Simulation summary

Li2MgH4 (space group Pbam) was studied in r2SCAN+rVV10, where its density ρ equals 1.07 g/cm3, its E_compound − E_competing phases equals 21 meV atom⁻¹ and its cohesive energy equals 2.43 eV per atom. Within r2SCAN+rVV10, Bi3SrO6 (space group No. 148) is found to have a density ρ of 8.37 g/cm3, an E_compound − E_competing phases of 111 meV atom⁻¹, a cohesive energy of 4.26 eV per atom and a total DOS at the Fermi energy of 0.13 per eV per atom. Within r2SCAN+U, T′-praseodymium cuprate is found to have a density ρ of 6.91 g/cm3 and an E_compound − E_competing phases of -20 meV atom⁻¹. epsilon1-copper germanide (space group No. 59) was studied in DFT-r2SCAN, where its density ρ equals 8.84 g/cm3, its E_compound − E_competing phases equals 15 meV atom⁻¹, its cohesive energy equals 3.88 eV per atom and its total DOS at the Fermi energy equals 0.26 per eV per atom.